Simulation summary

HSE06+D3 gives 4H-tin(IV) sulfide a calculated minimum direct band gap of 2.37 eV, a theoretical density of 4.64 g/cm3 and an energy relative to competing phases of -81 meV/atom. As measured, SnS2 (CdI2 type, P-3m1) has a smallest direct gap of 2.88 eV (single crystal, forbidden direct transitions, optical absorption). As measured, SnS2 (α) has a density of 4.5 g/cm³.